Computed values

monoclinic Ga<sub>2</sub>Cu<sub>2</sub>SeTe<sub>3</sub> (space group C2) by PET-OMat-S (machine-learned potential) → cell volume per atom 26.7 Å3/atom
monoclinic AlInTe<sub>3</sub> (space group P2<sub>1</sub>/m), [010]–[001] shear strain: +3.6% by r2SCAN+D3(BJ) → calculated band-gap energy 0.75 eV